First-principles data

According to rev-vdW-DF2, the band of the scissor of AsH2 bonded to Si (one mode per cell) at the reacting site after the step AsH3(g) → AsH2* + H* (at the two atoms of one dimer (bare Si and bare Si)) on clean Si0.5Ge0.5(001)-2×1 (supercell cross-section 2.5 nm²) (remark: not checked against measurements; the product may have lower forms) has an infrared intensity (per cell, field normal to the surface) of 0.7 km/mol.
At the PBEsol on rescaled r2SCAN geometries level, an isolated 0.73 nm thick (100) slab of AlPt in P2₁3 (6 atomic planes, Al/Pt-terminated top and bottom, each cut 0.92 Å above the next Al/Pt plane, 300 K, J ∥ higher-σ in-plane <100> axis) (remark: not checked against measurements) shows a ballistic conductance per width (Fermi level shifted by -0.2 eV) of 4.85 G₀/nm, a ballistic conductance per width (Fermi level shifted by -0.1 eV) of 4.86 G₀/nm, a ballistic conductance per width (Fermi level shifted by +0.1 eV) of 4.30 G₀/nm and a ballistic conductance per width (Fermi level shifted by +0.2 eV) of 4.04 G₀/nm.
At the RPBE + harmonic transition-state theory on rescaled r2SCAN geometries and vibrations level, O diffusing interstitially in Ag in Fm-3m (remark: the same calculation in r2SCAN missed its lab check on diffusivities) shows a log10 of the diffusivity in m²/s (100 °C) of -11.9, a log10 of the diffusivity in m²/s (400 °C) of -9.4, a log10 of the diffusivity in m²/s (800 °C) of -8.2, an activation energy of diffusion (Arrhenius slope at 400 °C) of 0.41 eV and a log10 of the diffusion prefactor D0 in m²/s (400 °C) of -6.3.
At the r2SCAN level, Hg on Si's site in beta-Si3N4 in P63/m (net spin 1 μB at charge -1 and 0 μB at charge -2) (remark: such values missed their lab check) shows a relaxation energy (charge -1, from the geometry of charge -2) of 0.46 eV, a Huang Rhys factor (charge -1, from the geometry of charge -2) of 5.6, an effective phonon energy (charge -1, along the -1/-2 configuration coordinate) of 62 meV, a relaxation energy (charge -2, from the geometry of charge -1) of 0.50 eV, a Huang Rhys factor (charge -2, from the geometry of charge -1) of 6.0 and an effective phonon energy (charge -2, along the -1/-2 configuration coordinate) of 66 meV.
According to PBEsol + dilute-defect thermodynamics, Zr on Si's site in Zr2Si in I4/mcm (remark: not checked against measurements) has an effective formation energy at low temperature (stoichiometric crystal) of 3.08 eV.
According to optB88-vdW//rev-vdW-DF2, PF adsorbed on Al/Co-terminated CoAl(110) (remark: the same calculation in rev-vdW-DF2 missed its lab check) has a formation energy (against HF(g), PH3(g) and H2(g)) of -1.94 eV.
At the r2SCAN level, a vacancy of O next to interstitial H in HfO2 in Pca21 (charge +1, at a 3-fold site of O, C1 symmetry, local vibrational mode: the 2nd highest of 3) (remark: the H fills the vacancy) shows a harmonic wavenumber of 981 cm-1.
According to HSE06 ΔSCF on r2SCAN+rVV10 geometries, a surface In atom (bonded to 6 O; 1.1 Å below the surface's top heavy atom; one of 3 alike) of bare bixbyite In2O3(111) (remark: its calibration, in a metal, may not carry over) has a core-level In 3d5/2 binding energy (from the vacuum level, calibrated to one measured line) of 449.18 eV.
At the HSE06 on r2SCAN geometries level, 4H-SiC (P63mc) with As on 6.25% of the Si sites (3.0×10²¹ cm⁻³) (periodic array of neutral dopants, site beside 4 C (quasi-cubic), at the undoped r2SCAN lattice, site symmetry 3m, no spin-orbit coupling) (remark: this method missed its lab check; another form is close in energy, and other methods may prefer it) shows an optical effective mass (undoped host with as many electrons in rigid bands) of 0.497 m_e and a unscreened plasma energy (undoped host with as many electrons in rigid bands) of 2.90 eV.
At the r2SCAN+rVV10 level, a 4-layer stack of GaS in AbbA BccB CaaC AbbA stacking (sites lettered from the bottom, anions in capitals) (remark: not checked against measurements) shows a theoretical band gap of 2.07 eV.
At the r2SCAN with semicore states level, the 18 In atoms in amorphous oxide with a metal composition of In:Ga:Zn = 1:1:2 (pristine structure from quench run 3) (remark: such values missed their lab check, which had only other elements; a learned potential made the glass) shows a mean size of the quadrupole coupling C_Q of ¹¹⁵In (over all) of 223 MHz, a mean size of the quadrupole coupling C_Q of ¹¹⁵In (over the 11 bonded to 5 O) of 238 MHz and a mean size of the quadrupole coupling C_Q of ¹¹⁵In (over the 6 bonded to 6 O) of 206 MHz.
According to r2SCAN+rVV10, the etch step (*O)2SiF(OH) + HF(g) + HF(g) → (*O)SiF2(OH) + *OH + HF(g) (HF breaking the Si-O back bond, with a second HF as the proton's relay) on amorphous SiO₂ with an OH coverage of 4.1 nm⁻² (starting geometry around one Si atom: Si-F bond of 1.59 Å, Si-O bonds of 1.59, 1.61 and 1.63 Å, in a cell of 1.45 nm²) (remark: not checked against measurements; a better way to the gas may need less; one patch of a glass that a learned potential made; one site of one small amorphous model; the reference surface relaxed to a lower form; the surface is metastable, as it has a lower form) has a desorption energy of the gaseous product of 0.72 eV.
At the HSE06-D3(BJ)//r2SCAN+rVV10 level, the reaction C6H6O3P* + H* → PhPO3H2 at a full inhibitor layer of phenylphosphonic acid (bound by PhPO3H2 + OH* → PC6H6O3* + H2O; 3.6 per nm²) on amorphous Al₂O₃ with 7.2 OH/nm² (simulation cell cross-section 1.11 nm²) (remark: r2SCAN+rVV10 missed its lab check on layers' densities and losses; one patch of a glass that a learned potential made; other bonds change too; the slab has a lower form) shows a reaction energy (to the adsorbed products) of 1.59 eV, a reaction energy (to the separated products) of 4.40 eV and a desorption energy of the gaseous product of 2.81 eV.
According to r2SCAN, a Ga atom (bonded to 5 O; 3.45 Å from the defect) at interstitial H (charge -1; as a hydroxyl; nearest metals Ga at 2.6 Å, Zn at 2.7 Å, Ga at 3.1 Å, Ga at 3.2 Å and Ga at 3.3 Å) in amorphous Ga-Zn-O with Ga:Zn = 5:1 (remark: such values missed their lab check; a learned potential made the glass; metals trap two of the electrons, and in HSE06 such forms are almost never as stable as charge +1; includes a lasting rearrangement of the glass) has a quadrupole coupling C_Q of ⁷¹Ga of -12.0 MHz and a field-gradient asymmetry η of 0.28.
According to r2SCAN+rVV10, a 6-atom Al cluster on Ru(0001), with a full layer of H in fcc hollows (lowest-energy non-flat-lying structure) has a shortest Al-Al distance within the cluster of 2.44 Å, a shortest distance to a surface H atom of 1.91 Å, a net Hirshfeld spin moment on the cluster of 0.0 μB and an adhesion energy against the free cluster frozen in this shape (positive if bound) of 9.45 eV.
According to PBE0-D3(BJ) on r2SCAN+rVV10 geometries, the reaction Si-O + H2 → Si-H + H-O of one molecule with one Si-O bond in H-containing amorphous SiOCN (11 at.% H, simulated as Si₄₀O₄₀N₁₈C₁₀H₁₄) (search over bonds of this kind, lowest result) (remark: the same calculation in r2SCAN+rVV10 missed its lab check on reaction energies; the glass is a bond-switching model) has a reaction energy (from the free gas and the empty glass, negative if favourable) of -0.18 eV.
At the HSE06 on r2SCAN geometries level, the Si vacancy at the C core of the basal 90° Shockley partial in SiC in P63mc (4H polytype, Burgers vector 1/3⟨1-100⟩, line along ⟨11-20⟩, glide plane (0001), core structure: glide set, with the double-period reconstruction, one defect per 12.3 Å of line) (remark: the same calculation in r2SCAN missed its lab check in Si; a neighbour fills the vacancy at the core or in the bulk) shows a binding energy to the dislocation (positive if they attract, Fermi level at mid-gap, charge 0 at the core and +1 in the bulk) of 2.49 eV, a binding energy to the dislocation (positive if they attract, charge +2) of 2.37 eV, a binding energy to the dislocation (positive if they attract, charge +1) of 2.42 eV, a binding energy to the dislocation (positive if they attract, charge -1) of 3.04 eV and a binding energy to the dislocation (positive if they attract, charge -2) of 2.98 eV.
At the HSE06 level, N_O in amorphous In-Ga-Zn-O (In:Ga:Zn = 4:2:3) (original O-site coordination: Ga, Zn and In at 1.83, 2.03 and 2.18 Å, respectively) (remark: a learned potential made the glass; not checked against measurements, and a related check on crystals missed; one site in one model) shows a reaction energy of filling the O vacancy (negative if favourable) (from ½N2, charge 0 when empty and -1 when filled, Fermi level at the conduction band minimum) of 0.16 eV and a reaction energy of filling the O vacancy (negative if favourable) (from ½N2, charge +2 when empty and -1 when filled, Fermi level at the conduction band minimum) of 0.19 eV.
According to harmonic transition-state theory on optB88-vdW//rev-vdW-DF2, the reaction SiCl2OC(CH3)(CHC(CH3)(O))* → acac* + SiCl2* on Ni/Si-terminated NiSi(010) (axes b < a < c) (acac: acetylacetonate) (remark: the same calculation in rev-vdW-DF2 missed its lab check on barriers; the barrier may be too low, as DFT didn't follow the whole path) has a log10 of the forward rate constant in s⁻¹ (200 °C) of 9.6, a log10 of the forward rate constant in s⁻¹ (300 °C) of 10.1, a log10 of the forward rate constant in s⁻¹ (400 °C) of 10.5 and a log10 of the backward rate constant in s⁻¹ (300 °C, per site at unit coverages) of 4.9.
According to r2SCAN-D4//PBE0-D3(BJ), the gas-phase reaction Ge(NEtMe)4 → GeH(NEtMe)3 + MeN=CHMe (remark: not checked against measurements) has an activation enthalpy at 298 K (one step) of 265.8 kJ/mol.
According to r2SCAN+rVV10, the etch step *PtCl + *Cl → PtCl2(g) (the Pt is an adatom, and takes Cl from the terrace) on Pt(111) with its terrace covered by 0.9 Cl per nm² (1.07 nm^2 surface supercell) (remark: not checked against measurements; its electronic state is in doubt) has a reaction energy (to the adsorbed products, before desorption) of 0.18 eV and a reaction energy (to the adsorbed product in its lowest form found) of -0.18 eV.
According to PBE0-D3(BJ)/SMD//B3LYP-D4 with no outer waters, [Co(C₂H₃O₂)(H₂O)₅]⁺(aq) + C₂H₃O₂⁻(aq) ⇌ [Co(C₂H₃O₂)₂(H₂O)₄](aq) + H₂O (ligand, in any protonation state: acetate) (remark: the same calculation in ωB97M-V/SMD missed its lab check; the method's mean absolute error on like measurements is 8.8 log units) has a log10 of the binding constant at 25 °C of 4.9.
At the r2SCAN-D4//ωB97X-D3(BJ) level, the gas-phase ion-pair formation e⁻ + RhHCl2 → RhCl2⁺ + H⁻ + e⁻ (remark: not checked against measurements; a ground state's spin is unsure) shows a thermochemical threshold energy at 0 K of 11.57 eV.
At the scalar-relativistic r2SCAN level, an isolated Sn⁰–Ta⁰ atom pair (lowest-energy state found, classical scattering from the repulsive branch, Ta incident on Sn at rest, as a function of laboratory energy) (remark: not checked against measurements) shows a nuclear stopping cross section (at 252 eV) of 668 eV Å², a nuclear stopping cross section (at 757 eV) of 1290 eV Å², a nuclear stopping cross section (at 2524 eV) of 2470 eV Å² and a nuclear stopping cross section (at 7573 eV) of 4180 eV Å².
At the rev-vdW-DF2//r2SCAN+rVV10 level, the reaction GeCl4(g) → GeCl3* + Cl* (dissociative adsorption) at two neighbouring rebonded atoms at a step's foot (bare Si and bare Si) on otherwise H-passivated Si(001)-2×1 surface with rebonded SB steps (periodic surface cell, 4.73 nm²) (remark: r2SCAN+rVV10 missed its lab check on barriers; a lower path may exist) shows an activation barrier (from the adsorbed state) of 0.02 eV, a transition-state energy (relative to the separated reactants) of -0.41 eV, a reverse barrier of 3.03 eV and an overall barrier (largest rise from any state to a later one) of 0.02 eV.
At the r2SCAN+rVV10 level, the reaction Sn(acac)3* + Hacac(g) → Sn(acac)4* + H* (on O) at a top Sn atom (originally bonded to 5 O) on bare r-SnO₂(110) (r = rutile) (1.29 nm^2 surface supercell) (remark: not checked against measurements; a state may be metastable; crowded by its periodic images; sensitive to the slab's thickness) shows a reaction energy of the ligand's uptake of -1.50 eV.
At the HSE06 level, wurtzite ZnO co-doped with Li (8.33% of cation sites) and Sc (8.33% of cation sites) (stress-free, Zn₄₀Li₄Sc₄O₄₈ SQS supercell, one configuration) (remark: not checked against measurements) shows a lattice constant a of 3.274 Å and a lattice constant c of 5.178 Å.
According to scalar-relativistic MP2, the Kr + Kr system (two neutral atoms in free space) (lowest-energy state found, classical scattering from the repulsive branch, as a function of c.m. collision energy) (remark: the same calculation in r2SCAN missed its lab check on noble gases' repulsion below 80 eV) has a momentum-transfer cross section (at 100 eV) of 5.15 Å², a momentum-transfer cross section (at 300 eV) of 2.96 Å² and a momentum-transfer cross section (at 1000 eV) of 1.51 Å².
At the RPBE on r2SCAN+rVV10 geometries level, Ag/1H-WSe₂ free-standing monolayer with one Se2 double vacancy, both Se atoms of a column removed (one Ag atom) (remark: the same calculation in r2SCAN+rVV10 missed its lab check) shows a binding energy (at its deepest site, against the free atom, positive if bound) of 1.09 eV, an energy relative to the free atom (at the transition state for passing through) of 2.49 eV, an energy relative to an adatom on the pristine sheet (at its deepest site) of -1.02 eV and an energy relative to an adatom on the pristine sheet (at the transition state for passing through) of 2.56 eV.
At the HSE06 on r2SCAN geometries level, an In atom (bonded to 6 O; 2.86 Å from the defect) at interstitial H (charge -1; as a hydroxyl; nearest metals Ga at 2.3 Å, In at 2.6 Å, In at 2.7 Å, Ga at 2.7 Å and In at 2.9 Å) in amorphous oxide with a metal composition of In:Ga:Zn = 2:2:1 (remark: such values missed their lab check, which had only other elements; a learned potential made the glass; the structure isn't a minimum in HSE06; metals trap two of the electrons, and in HSE06 such forms are almost never as stable as charge +1; the sign means little, as η is near 1) shows a quadrupole coupling C_Q of ¹¹⁵In of 126 MHz.
According to r2SCAN, v_Mo in Mo₅Si₃ in I4/mcm (remark: this method missed its lab check on diffusion in compounds) has an effective formation energy (stoichiometric crystal at 300 °C) of 1.12 eV.
According to PBEsol, S substituting for Ru at the RuAl(110)/Ti-terminated TiN(111) coincidence interface (solute coverage 1 atom per 1.64 nm², 13:21 coincidence cell, 11.3° rotation, TiN strained 1.7% and -1.2%) (remark: the same calculation in r2SCAN missed its lab check; an idealized interface, with no sites tried inside the TiN; the conductor would break within itself first) has a Rice-Wang change in the work of separation per solute atom (negative if embrittling) (solute on the RuAl fracture surface) of -1.20 eV.